Calculations on hexafluorobutadiene adsorbed on bare Si0.5Ge0.5(100), with buckled dimers (p(2×2)) (coverage 0.82 per nm², intact) with HSE06-D3//r2SCAN+rVV10 (remark: the same calculation in r2SCAN+rVV10 missed its lab check; one random arrangement of the alloy) yield an adsorption energy, defined as E(adsorbate/surface) − E(surface) − E(free adsorbate) of -2.49 eV.
With r2SCAN+rVV10, we obtain for MeSH adsorbed on Si(100)-(2×1), with one OH and one H on each dimer, and every OH on the same side of the row (adsorbed as the whole molecule, 0.85 per square nanometre) (remark: not checked against measurements) an adsorption energy, defined as E(adsorbate/surface) − E(surface) − E(free adsorbate) of -0.51 eV.
Calculations on CH3OH on Cl/Rh(111) at an Cl precoverage of 7.0 atoms/nm² (1.01 nm² surface supercell) with rev-vdW-DF2 (remark: this method missed its lab check on clean surfaces) yield an energy of adsorption (negative = exothermic) of -0.48 eV and a coverage-induced change in adsorption energy from the clean surface (positive if weaker) of 0.18 eV.
With rev-vdW-DF2//r2SCAN+rVV10, we obtain for the CO + chlorinated monoclinic HfO2(-111) system with 2.3 terminal and 6.9 bridging Cl per nm² (adsorbed as the whole molecule, 0.76 per square nanometre) (remark: not checked against measurements) an adsorption energy, defined as E(adsorbate/surface) − E(surface) − E(free adsorbate) of -0.14 eV.
With rev-vdW-DF2, we obtain for pyrrole adsorbed on Mo(110), with half a layer of O in threefold hollows (2×1) (adsorbed as the whole molecule, 0.89 per square nanometre) (remark: not checked against measurements) an adsorption energy, defined as E(adsorbate/surface) − E(surface) − E(free adsorbate) of -0.89 eV.
With rev-vdW-DF2, we obtain for TiCl3(ads) on TiN(100) with N/Ti termination (remark: this method missed its lab check) an energy of adsorption (negative = exothermic) of -3.32 eV and a formation energy relative to Ti(s), HCl(g) and H2(g) of -6.00 eV.
With RPBE-D3//r2SCAN+rVV10, we obtain for fluorinated α-Al2O3(0001) (15.3 bridging F/nm²) with adsorbed HfCl4 (adsorbed as the whole molecule, 0.73 per square nanometre) (remark: not checked against measurements) an adsorption energy, defined as E(adsorbate/surface) − E(surface) − E(free adsorbate) of -0.39 eV.
Calculations on SiH3 adsorbed on the hydroxylated anatase TiO2 (001) surface (4.7 terminal OH nm⁻²) (adsorbed as the whole molecule, 0.78 per square nanometre) with rev-vdW-DF2//r2SCAN+rVV10 (remark: not checked against measurements; a self-trapped state could be lower; the gap nearly closes, so it's sensitive to the cell and method; the real surface's reconstruction is left out; a bond of the surface opens) yield an adsorption energy, defined as E(adsorbate/surface) − E(surface) − E(free adsorbate) of -2.60 eV.
Calculations on trimethylsiloxy-functionalized α-cristobalite SiO2(101) (2.4 OSiMe3 and 2.4 OH per nm²) with adsorbed WCl5 (adsorbed as the whole molecule, 0.61 per square nanometre) with HSE06-D3//r2SCAN+rVV10 (remark: not checked against measurements; distant slab atoms move, so it may depend on the cell's size; one of several forms of this termination) yield an adsorption energy, defined as E(adsorbate/surface) − E(surface) − E(free adsorbate) of -1.02 eV.
With r2SCAN+rVV10, we obtain for C2H5SH* on an otherwise adsorbate-free Ta(110) facet (adsorbed as the whole molecule, 0.81 per square nanometre) (remark: this method missed its lab check; at best metastable, as a reacted form is lower in r2SCAN+rVV10) an adsorption energy, defined as E(adsorbate/surface) − E(surface) − E(free adsorbate) of -1.96 eV.
With optB88-vdW//rev-vdW-DF2, we obtain for atomic Cl adsorbed on Si-terminated C54-TiSi2(111) precovered with 17.6 Ti per nm² (1.36 nm² surface supercell) (remark: the same calculation in rev-vdW-DF2 missed its lab check on clean surfaces; the program warned about an electronic state) an energy of adsorption (negative = exothermic) of -5.09 eV and a coverage-induced change in adsorption energy from the clean surface (positive if weaker) of -1.83 eV.
With RPBE, we obtain for H2 on an initially clean (110) surface of NiAl (adsorbed as the whole molecule, 1.08 per square nanometre) (remark: the same calculation in r2SCAN+rVV10 missed its lab check) an adsorption energy, defined as E(adsorbate/surface) − E(surface) − E(free adsorbate) of 0.21 eV.
With ωB97M-V//r2SCAN+rVV10, we obtain for MeOH adsorbed on hydroxylated wurtzite ZnO(10-10), with 3.0 terminal OH, 3.0 bridging OH and 3.0 H2O per nm² (adsorbed as the whole molecule, 0.75 per square nanometre) (remark: not checked against measurements) an adsorption energy, defined as E(adsorbate/surface) − E(surface) − E(free adsorbate) of -0.63 eV.
Calculations on N2H4 on O/Ru(0001) at an O precoverage of 9.8 atoms/nm² (1.02 nm² surface supercell) with rev-vdW-DF2 (remark: this method missed its lab check on clean surfaces) yield an energy of adsorption (negative = exothermic) of -1.99 eV and a coverage-induced change in adsorption energy from the clean surface (positive if weaker) of -0.26 eV.
With HSE06-D3//r2SCAN+rVV10, we obtain for CO2 adsorbed on bare Cu2O(111) (coverage 0.81 per nm², intact) (remark: distant slab atoms move, so it may depend on the cell's size; the surface is metastable, as it has a lower form) an adsorption energy, defined as E(adsorbate/surface) − E(surface) − E(free adsorbate) of -0.36 eV.
Calculations on O3 on the fully Si–OH terminated 4H-SiC(0001) surface (adsorbed as the whole molecule, 1.02 per square nanometre) with r2SCAN+rVV10 (remark: not checked against measurements; the gap nearly closes, so it's sensitive to the cell and method; an idealized termination) yield an adsorption energy, defined as E(adsorbate/surface) − E(surface) − E(free adsorbate) of -0.27 eV.